First-principles data

At the HSE06-D3(BJ)//r²SCAN+rVV10 level, the etch step (*Si)(*SiH)2SiH + HCl(g) → (*Si)(*SiH)SiHCl + *SiH2 (HCl breaking the Si-Si chain bond) on H-terminated Si(110) (one H per surface Si atom) (lateral cell size: 1.25 nm²) (remark: not checked against measurements) shows an adsorption energy before reaction (negative if bound) of -0.17 eV and a reaction energy (from the separated reactants to the product) of 0.11 eV.